crystal & symmetry & system & method & remark & result \\
\hline
Al3Lu & Pm-3m & interstitial N & r2SCAN + defect scattering theory & not checked against measurements & residual resistivity per atomic percent in the dilute limit 16.2 μΩ cm per at.% \\
gaseous TeH(vinyl) & - & name: hydrido(vinyl)tellurium & PBE0-D3(BJ)//ωB97X-D3(BJ) & not checked against measurements & ionization energy without geometry relaxation 8.25 eV; first adiabatic ionization energy 8.09 eV \\
ZrSi$_2$ (zirconium disilicide) & Cmcm & nickel incorporated on the silicon sublattice (Ni$_\text{Si}$), Si 4c site with nearest-neighbor Si at 2.60 Å & DFT-PBEsol & not checked against measurements & formation energy above that of the most favorable Ni site, at the Zr-rich extreme where the formation energy of a native defect falls to zero 0.00 eV; formation energy above that of the most favorable Ni site, at the Si-rich extreme where the formation energy of a native defect falls to zero 1.38 eV; formation energy relative to the most stable Ni site, at the midpoint of the chemical potential range 0.00 eV \\
the reaction CCHC(C)CH(C)O* → CCHC(C)CHO* + C* on Ru(10-11) & - & - & RPBE//rev-vdW-DF2 & - & reaction barrier measured from the adsorbed reactant 0.44 eV \\